First-principles data

IrO<sub>2</sub> (100)/Ga<sub>2</sub>Se<sub>3</sub> (010), coincidence cell 2 by r2SCAN+rVV10 -> shortest distance across 1.84 Å, interface dipole 1.06 eV
L12 HfAl3 (Pm-3m), partner: sapphire(0001), face: (1 1 1) by a learned potential, on a structure that it relaxed and DFT didn't -> work of adhesion to sapphire(0001) by a learned potential, on a structure that it relaxed and DFT didn't 0.87 J/m²
R-3 Te4O9(0001) on P63/mmc MoTe2(0001) by r2SCAN+rVV10 -> work of separation 0.314 J/m², shortest distance across 3.44 Å, interface dipole 0.0157 eV
tetragonal ZrO<sub>2</sub> (001)/MnF<sub>2</sub> (100) heterojunction, coincidence cell 2 by r2SCAN+rVV10 with HSE06 band edges -> valence offset (film less substrate) -1.40 eV, conduction offset (film less substrate) -0.525 eV
Cu₂ZnGeS₄(001) (I4̄2m) deposited on Bi₂TeO₆(010) (Cmce) by r2SCAN+rVV10 with HSE06 band edges -> valence offset (film less substrate) 1.87 eV, conduction offset (film less substrate) 0.561 eV
P63/mmc CaIn2P2(0001) on F-43m GaAs(111)B, fit 2 by r2SCAN+rVV10 with HSE06 band edges -> valence offset (film less substrate) 0.358 eV, conduction offset (film less substrate) 0.193 eV
Mo<sub>3</sub>Si deposited on Ge (111) by DFT (r2SCAN) -> interface energy 1.57 J/m²
ScOBr/Mo<sub>x</sub>W<sub>1−x</sub>S<sub>2</sub> (x = 0.25) van der Waals heterostructure by r2SCAN+rVV10 -> binding energy 12.6 meV/Å², spacing 3.47 Å, interface dipole -0.0617 eV